Computed values

Formula; Symmetry; Case; Theory; Remark; Result
NiAlO₂; #12; -; r2SCAN meta-GGA; -; "shear modulus 98 GPa; Young's modulus 250 GPa"
Cs8Rb2Hf5O2F30; P-1; -; r²SCAN+rVV10; -; formation energy -3.49 eV per atom
Ru2TaIn; Fm-3m; -; r²SCAN+rVV10; -; magnetic moment 0.00 μB per atom
Co₂V₂O₇; #2; -; r²SCAN+U; the magnetic order is undecided; "largest atomic moment 2.59 μB; magnetisation 0.26 T; lead of parallel spins over the best other order -2 meV per magnetic atom"
IrInAs; #216; -; r2SCAN meta-GGA; -; "density 10.75 g/cm³; energy above competing phases 297 meV/atom; cohesive energy 4.25 eV/atom; states at Fermi level 0.52 per eV per atom"
LiAgHg₂CdTe₄; #111; -; r²SCAN+rVV10; -; formation energy -0.35 eV per atom
KTaO₂F; #152; (01-11) face; r2SCAN meta-GGA; -; surface energy 0.73 J/m²
V₂SiO₄; #62; element: V; harmonic phonons in HSE06 (as a correction to r²SCAN's, with PBEsol+U's Born charges); -; "root-mean-square displacement of V along one axis at 0 K by HSE06 0.0396 Å; root-mean-square displacement of V along one axis at 298 K by HSE06 0.065 Å"
Ca₂Ge₃O₈; #12; temperature: 300; Boltzmann equation in the hybrid HSE06; -; "mean lattice thermal conductivity in HSE06 at 300 K 7.5 W/(m K); lattice thermal conductivity in its worst direction at 300 K by the Boltzmann equation in HSE06 6.01 W/(m K); ratio of the best direction's lattice thermal conductivity to the worst's at 300 K by the Boltzmann equation in HSE06 1.66; mean width of the phonons, as a share of their frequency, at 300 K by the Boltzmann equation in HSE06 2.49 %; share of the lattice thermal conductivity that is tunnelling between modes at 300 K by the Boltzmann equation in HSE06 6.38 %"
YPS; #62; -; AMSET without the carriers' screening of phonons (r²SCAN's bands fitted to HSE06's, with spin-orbit coupling); -; "mobility of holes at 900 K by AMSET 4 cm²/(V s); peak power factor with holes at 900 K by AMSET 8.6 μW/(cm K²); Seebeck coefficient with 10¹⁹ holes per cm³ at 900 K by AMSET 418 μV/K; peak figure of merit with holes at 900 K for an assumed lattice 0.51; mobility of holes at 900 K by AMSET along the second-best axis 4 cm²/(V s); rate at which polar phonons scatter holes in the pure crystal at 900 K 283.3 per ps"
KCu₃O₂; #164; -; HSE06 hybrid DFT; -; calculated least direct gap 2.85 eV
YbHfCo4; F-43m; -; r2SCAN meta-GGA; -; formation energy -0.13 eV per atom